Q: What does r2SCAN+rVV10//rev-vdW-DF2 give for the reaction H2* → 2 H* on Rh(111) precovered with 2.5 (EtCp) per nm² (1.57 nm² cell) (remark: not checked against measurements; an adsorbed state may be short-lived; it may split as it lands; the slab's lower magnetic state isn't used)?
A: The ΔE_rxn (species adsorbed separately) is -1.00 eV.

Task: estimate the RPBE//rev-vdW-DF2 result for the reaction CH* → C* + H* on Si/Ti-terminated C54-TiSi2(131) (axes a < b < c) (remark: not checked against measurements; the surface itself rearranges).
Answer: ΔE_rxn (species adsorbed separately) 0.85 eV